DFT results

Ba5PtSe4 (space group I4/mmm)
functional: r2SCAN+rVV10
shear modulus: 22.9 GPa
Young's modulus: 57.8 GPa
Poisson ratio: 0.26
density: 5.64 g/cm³
hydrostatic bulk modulus: 40.9 GPa
universal anisotropy index: 1.2

Ce2BrCl5 (space group Pm)
functional: r2SCAN+U
nearest neighbours (Ce–Cl): 2.91 Å
nearest neighbours (Ce–Br): 3.06 Å